schafarzikite-type ZnSb2O4 (temperature: 900, carriers: holes, doping: 19) was studied in r2SCAN, where its AMSET hole mobility along the second-best axis at 900 K equals 0.0 cm2/V·s, its Fröhlich scattering fraction for holes in the impurity-free crystal at 900 K equals 96 %, its hole POP scattering rate at 900 K (undoped crystal) equals 902.5 per ps, its μ_h (p = 10¹⁹ cm⁻³, 900 K, AMSET) equals 1 cm2/V·s, its AMSET electrical conductivity at 900 K for a hole concentration of 10¹⁹ cm⁻³ equals 1 S/cm and its AMSET best-axis power factor S²σ at optimal hole doping at 900 K equals 5.8 μW/(cm K²).